Formula & System & Theory & Remark & Axial part (A∥ − A$_{iso}$)/2 of the niobium-93 hyperfine tensor [MHz] \\
\hline
m-hafnium oxide & niobium substituting for hafnium neighboring barium substituting for hafnium, charge -2, spin 1/2, about C1 symmetry, nucleus: Nb with 7 O at 1.92 to 2.38 Å, part of the defect and with the most spin & HSE06 & transition-metal guests' couplings missed their lab check; the orbital term is left out, and may be large & -101 \\